formula  symmetry  case  experiment  method  remark  result
Mg3TeO6  R-3  -  -  DD-RSH-CAM with spin-orbit coupling  -  calculated band gap E_g 7.2 eV
silicon monoselenide  #14  -  -  DFT-r2SCAN  -  shear elastic modulus 15 GPa; Young's modulus E 35 GPa
barium thiosilicate (10-1) surface  #11  -  -  r2SCAN+rVV10  -  ionisation energy 4.5 eV
Ca2NdNbO6  P21/c  -  -  DFT-HSE06  4f levels left out  calculated band gap E_g 4.8 eV
gamma-nickel orthosilicate (100) surface  -  alternative termination  -  r2SCAN+U  may be polar  surface energy σ 2.4 J m-2
Al21Pd8  #88  -  -  DFT-r2SCAN  -  shear elastic modulus 60 GPa; Young's modulus E 156 GPa
Cu4ZrSc5  #123  -  -  DFT-r2SCAN  -  bulk modulus B_0 87 GPa
GaCdCuS3 (100) surface  #8  -  -  DFT-r2SCAN  may be polar  surface energy σ 0.6 J m-2
SrCu2GeS4  P3221  -  SrCu2GeS4 (trigonal): density = 4 g/cm³ (experimental density)  r2SCAN+rVV10  -  ρ 4.23 g/cm3; energy relative to the most stable decomposition products -7 meV/atom; E_coh 4.27 eV atom⁻¹
SnGeTe2  Pm  -  -  DFT-HSE06  -  calculated band gap E_g 0.3 eV
MgZn2Se3  Cc  -  -  r2SCAN+rVV10  -  ΔH_f -1.0 eV atom⁻¹
In4As3N  #215  -  -  DFT-r2SCAN  -  magnetization M 0.0 μB per atom
TaWMo  Fmm2  -  -  r2SCAN+rVV10  -  surface energy for the energetically favored orientation and termination 3.37 J m-2; electron work function for the energetically most favorable surface orientation and termination 4.82 eV
HgCu2GeSe2S2  #5  -  -  r2SCAN+rVV10  -  shear elastic modulus 26 GPa; Young's modulus E 69 GPa
InSbSe  #55  -  -  r2SCAN+rVV10  -  magnetization M 0.0 μB per atom
Pd3CaP (001) surface  #129  -  -  RPA, on RPBE's structures  -  E_ads^RPA(CO) -1.25 eV